Q: What does PBEsol+DMFT give for a neutral Sr vacancy ($\mathrm{V_{Sr}}$) in Sr$_2$RuFeO$_6$ (space group C2/m, #12) (40 atoms/cell)?
A: The maximum dynamically screened moment of a d shell in the paramagnetic state is 4.368 μB and the maximum equal-time d-shell moment is 4.445 μB.

Q: What does PBEsol+DMFT give for a neutral Hf vacancy (next to 6 N) in Hf2Nb4CN5 (space group P3m1) (48-atom cell)?
A: The maximum dynamically screened moment of a d shell in the paramagnetic state is 0.077 μB and the maximum equal-time d-shell moment is 1.622 μB.

Q: What does PBEsol+DMFT give for Ru$_2$Al$_3$ (space group I4/mmm, #139)?
A: The maximum dynamically screened moment of a d shell in the paramagnetic state is 0.027 μB and the maximum equal-time d-shell moment is 1.364 μB.

Q: What does PBEsol+DMFT give for Ru replacing Y ($\mathrm{Ru_{Y}}$) in rock-salt YN (1 in every 16 substituted)?
A: The maximum dynamically screened moment of a d shell in the paramagnetic state is 0.797 μB and the maximum equal-time d-shell moment is 1.579 μB.

Task: estimate the PBEsol+DMFT result for Nb2C (space group P-3m1).
Answer: maximum dynamically screened moment of a d shell in the paramagnetic state 0.091 μB, maximum equal-time d-shell moment 1.679 μB and quasiparticle mass enhancement factor m*/m$_b$ 1.075

Q: What does PBEsol+DMFT give for InPd$_4$Sb$_3$ (space group Imm2, #44)?
A: The maximum dynamically screened moment of a d shell in the paramagnetic state is 0.019 μB, the maximum equal-time d-shell moment is 0.724 μB and the quasiparticle mass enhancement factor m*/m$_b$ is 1.014.

Q: What does PBEsol+DMFT give for a (110) slab of TiMnAl$_2$ (space group P4/mmm, #123) (5.9 Å thin film)?
A: The maximum dynamically screened moment of a d shell in the paramagnetic state is 3.374 μB and the maximum equal-time d-shell moment is 3.539 μB.

Q: What does PBEsol+DMFT give for a neutral Ni vacancy ($\mathrm{V_{Ni}}$) in Rh$_7$Ni (space group Fm$\bar{3}$m, #225) (32 atoms/cell)?
A: The maximum dynamically screened moment of a d shell in the paramagnetic state is 0.391 μB and the maximum equal-time d-shell moment is 1.323 μB.

Task: estimate the PBEsol+DMFT result for TaCo$_2$Al (space group Fm$\bar{3}$m, #225).
Answer: maximum dynamically screened moment of a d shell in the paramagnetic state 0.475 μB and maximum equal-time d-shell moment 1.448 μB

Q: What does PBEsol+DMFT give for CoAgCu$_4$ (space group P4mm, #99)?
A: The maximum dynamically screened moment of a d shell in the paramagnetic state is 1.372 μB, the maximum equal-time d-shell moment is 1.747 μB and the quasiparticle mass enhancement factor m*/m$_b$ is 4.441.

Task: estimate the PBEsol+DMFT result for a neutral Te vacancy ($\mathrm{Vac_{Te}}$) (site 5 of 5) in Mo$_2$V$_2$S$_3$Te$_5$ (space group P3m1, #156) (36 atoms/cell).
Answer: maximum dynamically screened moment of a d shell in the paramagnetic state 1.194 μB and maximum equal-time d-shell moment 2.134 μB

Task: estimate the PBEsol+DMFT result for CoOs3Ga (space group Cm).
Answer: maximum dynamically screened moment of a d shell in the paramagnetic state 0.279 μB, maximum equal-time d-shell moment 1.476 μB and quasiparticle mass enhancement factor m*/m$_b$ 1.186